Calculated properties

Neutral S on the Bi site (S(Bi)) in MnBiS₂Cl in Pnma (cell size N_atoms = 40) was studied in sX-LDA (remark: not the ground state), where its largest local magnetic moment (spin contribution) equals 4.691 Bohr magnetons. Ce₆Ge₃Br₄Cl₂ in C2/m was studied in rev-vdW-DF2+SOC, where its largest local magnetic moment (spin contribution) equals 0.775 Bohr magnetons, its magnitude of the largest atomic orbital magnetic moment equals 0.665 Bohr magnetons and its mixing energy relative to Ce₂GeBr₂ and Ce₂GeCl₂ in the P3̄m1 structure equals 2.502 meV per atom. Within HSEsol, F on the O site (F(O)) (site 2 of 2) in a sheet of MoO₂Cl₂ (1 of 8 replaced) (remark: doubtful: the result may have an error that comes from the set-up or the analysis) is found to have a largest local magnetic moment (spin contribution) of 0.252 Bohr magnetons. Within r2SCAN, Cs₄Fe₂O₅ in C2/c (remark: not the ground state) is found to have a largest local magnetic moment (spin contribution) of 3.728 Bohr magnetons.